DFT results

1. beta-Si3N4, neutral point defect N_i, supercell size: 28 atoms: HSE06@PBE (remark: doubtful) theoretical widest gap near the Fermi level 2.211 eV; vs measured: undoped Si3N4 (amorphous): band gap = 4.8 eV (photoelectron spectroscopy)
2. ordered Na0.5Li0.5Ba0.75Sr0.25H3 (P-4m2): r2SCAN+D3(BJ) (remark: doubtful: it includes the strain energy of another functional's geometry) energy of mixing from NaLiBa2H6 and NaLiSr2H6 in the Fm-3m structure 3.386 meV/atom
3. La3ScGe3 (P-6m2), (11-20) surface, d_slab = 9.4 Å: DFT (r2SCAN) ionization energy 3.0 eV
4. alpha-cristobalite SiO2, (0 0 1) surface, d_slab = 10.7 Å: DFT-PBE electron affinity 4.4 eV; vs measured: SiO2 (phase not stated): electron affinity = 0.9 eV
5. ordered GaAs0.5P0.5 (Cm), (0 1 0) surface, d_slab = 11.7 Å: MACE-MPA-0+D3(BJ) (machine-learned potential) surface energy 0.9 J/m2
6. beta-Al2TiO5 (Cmcm): DFT-PBEsol elastic Debye temperature 791.5 K
7. KLaHf2O6 (Imm2): HSEsol theoretical smallest direct gap 5.664 eV
8. osbornite (TiN), neutral point defect N_i, N-rich limit, 32-atom supercell: PET-OMat-S (machine-learned potential) formation energy 4.5 eV
9. TaTi3Si4 (Pmmm): DFT-PBEsol lattice constant a 3.552 Å, lattice constant b 4.332 Å, lattice constant c 7.542 Å
10. W2MoS6 (Cm): PBE+D3(BJ) theoretical band gap 0.8 eV
11. In3AlTe4 (Cmcm): DFT-PBE theoretical band gap 0.2 eV
12. RbGaF4 (I-4m2), (1 0 0) surface, d_slab = 14.8 Å: DFT (LDA) surface energy 0.1 J/m2
13. elpasolite Cs2KScCl6, (1 1 0) surface, d_slab = 11.7 Å: DFT (LDA) ionization energy 6.7 eV
14. cubic diamond (C), neutral point defect V_C, 54-atom host supercell, chemical potentials taken from the elemental phases: optB88-vdW (remark: doubtful: it includes the strain energy of another functional's geometry) formation energy 6.4 eV; vs measured: C (graphite, P63/mmc): vacancy formation energy = 7 eV (for C)
15. PtNiGeSi (Pmc21), (0 1 0) surface, d_slab = 17.6 Å: DFT-PBEsol density of states within about 0.2 eV of the Fermi level 0.435 states/eV per atom
16. AuCuCd2Pb2 (F222), (1 1 0) surface, d_slab = 7.1 Å: DFT-PBE work function 4.0 eV